With DFT-PBEsol, we obtain for CoRh (P4/nmm, No. 129) (remark: without LO-TO splitting) a highest zone-center phonon frequency of 257 cm-1.
Calculations on ScIn₃C₃ (P6₃/mmc, No. 194) with DFT-r2SCAN (remark: without LO-TO splitting) yield a highest zone-center phonon frequency of 645 cm-1.
With PET-MAD-S 1.6 (machine-learned potential), we obtain for Hf₂Zr₂CN₃ (R3̄m, No. 166) (remark: without LO-TO splitting) a highest zone-center phonon frequency of 557 cm-1.
With PET-OMat-S (machine-learned potential), we obtain for AgAlSTe (I212121) (remark: without LO-TO splitting) a highest zone-center phonon frequency of 394 cm-1.